formula & system & theory & remark & change in n-type Schottky barrier height (doped − undoped) [eV] \\
\hline
type-B CoSi₂(111)/Si(111) interface with C substituted for Si & impurity sheet density 1.95×10¹⁴ cm⁻² & r²SCAN & another sort of site lies lower; a nearly equal site gives another shift; a lone dopant may differ; an idealized interface; this method failed its lab check & -0.07 \\
ZrSi(001)/Si(111) contact with Sb dopant atoms on interfacial Si sites & impurity sheet density 1.95×10¹⁴ cm⁻² & HSE & the Fermi level reaches a band edge; an idealized interface; the same calculation in r2SCAN failed its lab check & -0.26 \\
WSi₂(110)/Si(111) contact with Se dopant atoms on interfacial Si sites & impurity sheet density 1.95×10¹⁴ cm⁻² & r²SCAN & a lone dopant may differ; an idealized interface; this method failed its lab check & -0.05 \\
interfacial B occupying an Ge-or-Si site in the CoSi₂(001)/Si₀.₅Ge₀.₅(001) contact & impurity sheet density 1.62×10¹⁴ cm⁻² & r²SCAN & another sort of site lies lower; the Fermi level reaches a band edge; an idealized interface; this method failed its lab check & 0.25 \\
NiGe(101)/Ge(111) contact with S dopant atoms on interfacial Ge sites & impurity sheet density 1.79×10¹⁴ cm⁻² & HSE & a coarse k-mesh; an idealized interface; the same calculation in r2SCAN failed its lab check & -0.10 \\
Sc in place of Ni at the interface of NiSi(100) on Si(111) & 1.3×10¹⁴ per cm² & HSE & another sort of site lies lower; an idealized interface; the same calculation in r2SCAN failed its lab check & 0.08 \\
Zr_Co at the 7-fold CoSi₂(001)/Si(001) interface & impurity sheet density 0.84×10¹⁴ cm⁻² & r²SCAN & another sort of site lies lower; an idealized interface; this method failed its lab check & -0.15 \\
B_(Ge,Si) at the C49-TiSi₂(010)/Si₀.₅Ge₀.₅(001) interface & impurity sheet density 1.62×10¹⁴ cm⁻² & HSE & another sort of site lies lower; the Fermi level reaches a band edge; an idealized interface; the same calculation in r2SCAN failed its lab check & 0.50 \\
Zr_Ni substitutional defect at the interface between NiGe(010) and Ge(001) & impurity sheet density 0.78×10¹⁴ cm⁻² & r²SCAN & another sort of site lies lower; the Fermi level reaches a band edge; an idealized interface; this method failed its lab check & -0.01 \\
oxygen at an interfacial interstitial position in the CoSi₂(110)/Si(110) contact & impurity sheet density 1.59×10¹⁴ cm⁻² & HSE & this method puts another site lower; an idealized interface; the same calculation in r2SCAN failed its lab check & -0.01 \\
Ga in place of Si at the interface of C49-TiSi2(010) on Si(001) & 1.69×10¹⁴ per cm² & HSE & a nearly equal site gives another shift; an idealized interface; the same calculation in r2SCAN failed its lab check & 0.22 \\
H as an interstitial at the interface of TiN(111) on GaN(10-10) & 3.03×10¹⁴ per cm² & r²SCAN & a lone dopant may differ; an idealized interface; this method failed its lab check on Si and Ge & -0.10 \\
Zr in place of Ti at the interface of C54-TiSi2(311) on Si(111) & 1.3×10¹⁴ per cm² & r²SCAN & an idealized interface; this method failed its lab check & 0.00 \\
Pt_Sc substitutional defect at the interface between ScSi(010) and Si(001) & impurity sheet density 1.69×10¹⁴ cm⁻² & r²SCAN & another sort of site lies lower; the Fermi level reaches a band edge; an idealized interface; this method failed its lab check & 0.11 \\
Er₃Si₅(0001)/Si(111) contact with B dopant atoms on interfacial Si sites & impurity sheet density 1.3×10¹⁴ cm⁻² & HSE & another sort of site lies lower; a coarse k-mesh; an idealized interface; the same calculation in r2SCAN failed its lab check & 0.59 \\
Sb_(Ge,Si) at the C49-TiSi₂(010)/Si₀.₅Ge₀.₅(001) interface & impurity sheet density 1.62×10¹⁴ cm⁻² & HSE & a lone dopant may differ; an idealized interface; the same calculation in r2SCAN failed its lab check & 0.12 \\
Mo_Ti substitutional defect at the interface between TiSi(010) and Si(110) & impurity sheet density 1.59×10¹⁴ cm⁻² & HSE & an idealized interface; the same calculation in r2SCAN failed its lab check & -0.01 \\
interstitial F at the NiGe(101)/Ge(111) interface & impurity sheet density 1.79×10¹⁴ cm⁻² & HSE & another sort of site lies lower; a coarse k-mesh; an idealized interface; the same calculation in r2SCAN failed its lab check & 0.17 \\
fluorine at an interfacial interstitial position in the TiN(001)/Si(001) contact & impurity sheet density 1.35×10¹⁴ cm⁻² & HSE & a coarse k-mesh; an idealized interface; the same calculation in r2SCAN failed its lab check & 0.04 \\
As in place of Ge or Si at the interface of C49-TiSi2(010) on Si0.5Ge0.5(001) & 0.81×10¹⁴ per cm² & r²SCAN & an idealized interface; this method failed its lab check & 0.05 \\
type-A CoSi₂(111)/Si(111) interface with Ge substituted for Si & impurity sheet density 1.95×10¹⁴ cm⁻² & r²SCAN & an idealized interface; this method failed its lab check & 0.00 \\
TiGe₂(010)/Ge(001) contact with Si dopant atoms on interfacial Ge sites & impurity sheet density 1.24×10¹⁴ cm⁻² & HSE & an idealized interface; the same calculation in r2SCAN failed its lab check & -0.01 \\
ScSi(010)/Si(001) contact with Se dopant atoms on interfacial Si sites & impurity sheet density 0.42×10¹⁴ cm⁻² & r²SCAN & the Fermi level reaches a band edge; an idealized interface; this method failed its lab check & 0.02 \\
PtSi(110)/Si₀.₅Ge₀.₅(111) interface with Ga substituted for Ge or Si & impurity sheet density 1.25×10¹⁴ cm⁻² & r²SCAN & the Fermi level reaches a band edge; an idealized interface; this method failed its lab check & -0.01 \\